Q: What does r2SCAN meta-GGA give for Ti2PdIn intermetallic (P21/m)?
A: The titanium 3d density of states at the Fermi energy per eV per titanium atom is 0.73, the palladium 4d density of states at the Fermi energy per eV per palladium atom is 0.22, the indium 5s density of states at the Fermi energy per eV per indium atom is 0.022 and the indium 5p density of states at the Fermi energy per eV per indium atom is 0.30.

Task: estimate the r2SCAN meta-GGA result for Sc2RuGa (P4/mmm).
Answer: scandium 3d density of states at the Fermi energy per eV per scandium atom 0.46, ruthenium 4d density of states at the Fermi energy per eV per ruthenium atom 0.26, gallium 4s density of states at the Fermi energy per eV per gallium atom 0.025 and gallium 4p density of states at the Fermi energy per eV per gallium atom 0.27

Q: What does r²SCAN+rVV10 give for rock salt holmium monotelluride?
A: The holmium 5d density of states at the Fermi energy per eV per holmium atom is 0.86, the tellurium 5s density of states at the Fermi energy per eV per tellurium atom is 0.011 and the tellurium 5p density of states at the Fermi energy per eV per tellurium atom is 0.080.

Q: What does r²SCAN+rVV10 give for ordered RuTe1.5Se0.5 (Pm)?
A: The ruthenium 4d density of states at the Fermi energy per eV per ruthenium atom is 0.40, the tellurium 5s density of states at the Fermi energy per eV per tellurium atom is 0.007, the tellurium 5p density of states at the Fermi energy per eV per tellurium atom is 0.14 and the selenium 4p density of states at the Fermi energy per eV per selenium atom is 0.20.

Q: What does r2SCAN meta-GGA give for Ni4GaGe3 (nickel gallium germanide) (Cm)?
A: The nickel 3d density of states at the Fermi energy per eV per nickel atom is 0.53, the gallium 4s density of states at the Fermi energy per eV per gallium atom is 0.040, the gallium 4p density of states at the Fermi energy per eV per gallium atom is 0.20, the germanium 4s density of states at the Fermi energy per eV per germanium atom is 0.047 and the germanium 4p density of states at the Fermi energy per eV per germanium atom is 0.30.

Q: What does r²SCAN+rVV10 give for Ba2PtAuN (barium platinum gold nitride) (P4/mmm)?
A: The barium 5d density of states at the Fermi energy per eV per barium atom is 0.45, the platinum 5d density of states at the Fermi energy per eV per platinum atom is 0.29, the gold 5d density of states at the Fermi energy per eV per gold atom is 0.027 and the nitrogen 2p density of states at the Fermi energy per eV per nitrogen atom is 0.25.

Q: What does r2SCAN meta-GGA give for AuTi4C2P (P-6m2)?
A: The titanium 3d density of states at the Fermi energy per eV per titanium atom is 0.96, the gold 5d density of states at the Fermi energy per eV per gold atom is 0.14, the carbon 2p density of states at the Fermi energy per eV per carbon atom is 0.092 and the phosphorus 3p density of states at the Fermi energy per eV per phosphorus atom is 0.23.

Q: What does r2SCAN meta-GGA give for La3Rh2Si4 (C2/m)?
A: The lanthanum 5d density of states at the Fermi energy per eV per lanthanum atom is 0.73, the lanthanum 4f density of states at the Fermi energy per eV per lanthanum atom is 0.074, the rhodium 4d density of states at the Fermi energy per eV per rhodium atom is 0.51 and the silicon 3p density of states at the Fermi energy per eV per silicon atom is 0.41.